{"compound": "NaAlSTe", "space_group": "Pmm2, orthorhombic", "method": "GGA-PBEsol", "formation energy [eV/atom]": -0.82}
{"compound": "cubic SrTiO3", "space_group": "Pm-3m, cubic", "system": "+1% uniaxial strain along [001]", "method": "r2SCAN+D3(BJ)", "lowest Γ-point phonon frequency excluding acoustic modes (imaginary reported as negative) [1/cm]": -131.9}
{"compound": "ordered AlAs0.25P0.75", "space_group": "P-43m, cubic", "method": "SevenNet-0 (machine-learned potential)", "isotropic shear modulus μ (Hill approximation) [GPa]": 33.78, "E_VRH [GPa]": 89.65, "elastic tensor component C11 [GPa]": 118.2, "elastic tensor component C12 [GPa]": 70.30, "elastic tensor component C44 [GPa]": 42.55, "isotropic Poisson ratio (VRH)": 0.327}
{"compound": "Ga5NP3As", "space_group": "Cm, monoclinic", "method": "PET-OMat-S (machine-learned potential)", "formation energy [eV/atom]": -0.31}
{"compound": "TiMoN2", "space_group": "Pmma", "method": "GGA-PBEsol", "mass per unit volume [g cm⁻³]": 7.414, "mean NN distance [Å]": 2.137}
{"compound": "GaSc3O6", "space_group": "R3, rhombohedral", "method": "PET-OMAD-S (machine-learned potential)", "volume [Å3/atom]": 11.1}
{"compound": "AgGaV2O6", "space_group": "P4/mmm, tetragonal", "system": "on the lattice of AgInV2O6", "method": "rSCAN", "mean density of states in a window of roughly ±0.2 eV centred on EF [states/eV per atom]": 0.312}
{"compound": "NiSe", "space_group": "F-43m", "system": "on the lattice of CuSe", "method": "GGA-PBEsol", "compression modulus [GPa]": 64}